Calculated properties

We ran DFT-r2SCAN on SrGeO3 (strontium germanate) in Pm-3m, #221 and found that its electron density-of-states effective mass is 0.18 m_0, its effective electron mass mn* in the direction of lowest mass is 0.19 m_0, its largest principal value of the conduction-band effective mass tensor is 0.19 m_0, its hole density-of-states effective mass is 4.75 m_0, its hole effective mass in the lightest direction is 1.72 m_0 and its maximum eigenvalue of the hole effective-mass tensor is 1.72 m_0. We ran DFT-r2SCAN on PbSi2O6 in C2, #5 and found that its electron density-of-states effective mass is 0.74 m_0, its effective electron mass mn* in the direction of lowest mass is 0.65 m_0, its largest principal value of the conduction-band effective mass tensor is 1.01 m_0, its hole density-of-states effective mass is 5.82 m_0, its hole effective mass in the lightest direction is 2.75 m_0 and its maximum eigenvalue of the hole effective-mass tensor is 6.85 m_0.